Formula; Symmetry; Theory; Remark; Enthalpy of mixing ΔH_mix from the P63mc end members MgTe and MgSe [meV/atom]
Mg4TeSe3; Cm; vdW-DF-C09; doubtful: it includes the strain energy of another functional's geometry; 16.36